Compound & Space group & Case & Theory & Remark & Result \\
\hline
AgIrPt4Al8 & P2/m & - & DFT-r2SCAN & - & density of states N(E) averaged over approximately E_F ± 0.4 eV 0.247 states/eV per atom; G_H 75.32 GPa; Hill-averaged Young's modulus 196.5 GPa; Hill-averaged Poisson ratio 0.304; longitudinal sound velocity v_l (polycrystalline) 5.197 km s⁻¹; polycrystalline shear wave velocity 2.756 km s⁻¹ \\
Ti2VIr2CoAl2 & I-4 & - & DFT-PBEsol & - & density of states N(E) averaged over approximately E_F ± 0.4 eV 0.621 states/eV per atom; degree of spin polarisation around E_F -30.46 %; maximum local spin moment 1.503 Bohr magnetons; total energy with respect to the P-4m2 configuration with 100% unlike-atom pairs 54.30 meV per atom \\
W2IrRh3Al2 & Fmm2 & - & optB88-vdW & - & density of states N(E) averaged over approximately E_F ± 0.4 eV 0.357 states/eV per atom \\
Ca3Ni7SiGe & R-3m & R-3m order with 0% unlike pairs & DFT-HSE06 & - & density of states N(E) averaged over approximately E_F ± 0.4 eV 0.361 states/eV per atom \\
SnIn6Te10 & R-3m & - & DFT (LDA) & - & density of states N(E) averaged over approximately E_F ± 0.4 eV 0.401 states/eV per atom \\
In5GaN3As3 & Cm & - & DFT-PBEsol & - & density of states N(E) averaged over approximately E_F ± 0.4 eV 0.148 states/eV per atom \\
UCoAl4 & P-62m & +2% uniaxial strain along [0001] & DFT-PBEsol & - & density of states N(E) averaged over approximately E_F ± 0.4 eV 1.169 states/eV per atom; degree of spin polarisation around E_F 45.90 %; maximum local spin moment 1.423 Bohr magnetons; strain energy E_s 3.361 meV per atom; tension-positive uniaxial stress 3.337 GPa \\
NaLuTe2 & P3m1 & P3m1 order with 38% unlike pairs & DFT-PBEsol & - & density of states N(E) averaged over approximately E_F ± 0.4 eV 0.221 states/eV per atom; energy difference ΔE with respect to the P63/mmc ordered configuration 141.7 meV per atom \\
Ag12CuIn3 & P4/mmm & -1.2% uniaxial strain along [110] & DFT-r2SCAN & - & density of states N(E) averaged over approximately E_F ± 0.4 eV 0.297 states/eV per atom; tension-positive uniaxial stress -1.408 GPa \\
Lu8AsPS4 & Amm2 & - & MS-B86bl & - & density of states N(E) averaged over approximately E_F ± 0.4 eV 0.483 states/eV per atom \\
Nb6PdGa & P3 & - & DFT-PBEsol & - & density of states N(E) averaged over approximately E_F ± 0.4 eV 1.017 states/eV per atom; energy difference ΔE with respect to the Pm-3 ordered configuration -22.62 meV per atom \\
TaSe2 (tantalum diselenide) & P2_1/c & - & MS0 & - & density of states N(E) averaged over approximately E_F ± 0.4 eV 0.390 states/eV per atom \\
ZrIrSi & Pnma & - & HISS & - & density of states N(E) averaged over approximately E_F ± 0.4 eV 0.412 states/eV per atom \\
Ga10N8AsP & C222 & - & EV93 & - & density of states N(E) averaged over approximately E_F ± 0.4 eV 0.051 states/eV per atom \\
LaMnAl6 & P4/mmm & spins alternating (110) planes & r2SCAN+rVV10 & - & density of states N(E) averaged over approximately E_F ± 0.4 eV 0.458 states/eV per atom; maximum local spin moment 2.877 Bohr magnetons \\
PdAg6Au2In3 & P3m1 & on the lattice of PdNi6Au2In3 & DFT-PBEsol & - & density of states N(E) averaged over approximately E_F ± 0.4 eV 0.247 states/eV per atom \\
ZrTaC2 & P-3m1 & - & DFT-PBEsol & - & density of states N(E) averaged over approximately E_F ± 0.4 eV 0.256 states/eV per atom; G_H 206.5 GPa; Hill-averaged Young's modulus 499.6 GPa; elastic stiffness constant C11 548.1 GPa; elastic stiffness constant C12 141.2 GPa; elastic stiffness constant C13 168.9 GPa \\
HfTiAu8Zn6 & Cmmm & -1.2% uniaxial strain along [100] & DFT-PBEsol & - & density of states N(E) averaged over approximately E_F ± 0.4 eV 0.449 states/eV per atom; strain energy E_s 0.436 meV per atom; tension-positive uniaxial stress -0.431 GPa \\
InAl2NAs2 & P3m1 & - & DFT-HSE06 & - & density of states N(E) averaged over approximately E_F ± 0.4 eV 0.067 states/eV per atom \\
SrAg2AuGa4 & I4/mmm & +3.6% uniaxial strain along [001] & DFT-PBEsol & - & density of states N(E) averaged over approximately E_F ± 0.4 eV 0.375 states/eV per atom; tension-positive uniaxial stress 1.413 GPa \\
Ru7Si2O12 & C2/c & - & PBEsol+SOC & - & density of states N(E) averaged over approximately E_F ± 0.4 eV 0.633 states/eV per atom \\
Al2P4N3As3 & Amm2 & - & r2SCAN+D3(BJ) & doubtful & density of states N(E) averaged over approximately E_F ± 0.4 eV 0.219 states/eV per atom \\
TiCr2AlC2 (chromium titanium aluminum carbide) & P6_3/mmc & +1% uniaxial strain along [0001] & HISS & - & density of states N(E) averaged over approximately E_F ± 0.4 eV 0.180 states/eV per atom; degree of spin polarisation around E_F -20.18 %; maximum local spin moment 2.338 Bohr magnetons \\
La3TiAl2O9 & P-3m1 & at 12 GPa & DFT-PBEsol & - & density of states N(E) averaged over approximately E_F ± 0.4 eV 0.320 states/eV per atom; degree of spin polarisation around E_F 41.53 %; maximum local spin moment 0.483 Bohr magnetons \\